Simulation summary

formula; case; theory; remark; result
otherwise hydrogen-covered silicon (001)-(2×1) surface; reaction Cl* + H* → HCl(g) (recombinative desorption) at the two atoms of one dimer (Si-Cl and Sn-H), 2.36 nm² cell; r2SCAN+rVV10; not checked against measurements; "reaction energy to the separated products 2.33 eV; ΔE_rxn (adsorbed products, before desorption) 2.00 eV; energy needed to release the adsorbed product into the gas phase 0.32 eV"
a-SiC:H (42 at.% H, Si40C44H60); reaction Si-C + H2O → Si-OH + H-C of one molecule with one Si-C bond, mean over 3 typical bonds; r2SCAN on r2SCAN+rVV10 geometries; "the same calculation in r2SCAN+rVV10 missed its lab check on reaction energies; the glass is a bond-switching model"; ΔEr with respect to the isolated gas molecule and the empty glass host (exothermic if < 0) 0.81 eV
the reaction cyclo[C(CH3)CH2CH2CH2CH2]* → cyclo[C(CH3)CH2CH2CH2CH]* + H* on Ru(0001); -; rev-vdW-DF2; not checked against measurements; ΔE of reaction with adsorbates at infinite separation -0.75 eV
reaction cyclo[C(CH2CH3)CHCH(O)CHCHCH]* → PhEt* + O* on Mo(111); PhEt: ethylbenzene; r2SCAN+rVV10//rev-vdW-DF2; not checked against measurements; ΔE of reaction with adsorbates at infinite separation -1.14 eV
amorphous SiO2 with 4.1 OH per nm²; "reaction O-H* + Ru(tmm)(CO)3 → O-Ru(CO)3(tmm·H)* (Ru(tmm)(CO)3 = tricarbonyl(trimethylenemethane)ruthenium) at a full inhibitor layer of acetic acid (bound by AcOH + OH* → C2H3O2* + H2O; 3.4 per nm²), 1.45 nm² cell"; rev-vdW-DF2//r2SCAN+rVV10; "not checked against measurements; one patch of a glass that a learned potential made; the slab has a lower form"; ΔE_rxn (separated reactants → adsorbed products) 0.97 eV
a-MoO3 with 4.1 OH/nm² (Mo native oxide model); reaction O-H* + Hf(NO3)4 → O-Hf(NO3)3* + HNO3, 1.46 nm² cell; optB88-vdW//r2SCAN+rVV10; "not checked against measurements; one patch of a glass that a learned potential made"; ΔE_rxn (separated reactants → adsorbed products) -0.85 eV
otherwise H-passivated Si(110) surface; "reaction SiH3* + H* → SiH2* + H2(g) (elimination from an adsorbed fragment; the group's H leaves with the other site's H) at two bonded surface atoms (Ge-SiH3 and Ge-H), 1.25 nm² cell"; HSE06-D3(BJ)//r2SCAN+rVV10 with a CCSD(T) cluster correction; "not checked against measurements; the path's product lies well above the lowest"; "reaction energy to the separated products 2.26 eV; ΔE_rxn (adsorbed products, before desorption) 2.20 eV; energy needed to release the adsorbed product into the gas phase 0.06 eV"
the reaction SiI2* → SiI* + I* on Si-terminated NbSi2(10-12); -; RPBE//rev-vdW-DF2; "not checked against measurements; the surface itself rearranges; a pose with a barely broken bond is lower"; ΔE of reaction with adsorbates at infinite separation -0.94 eV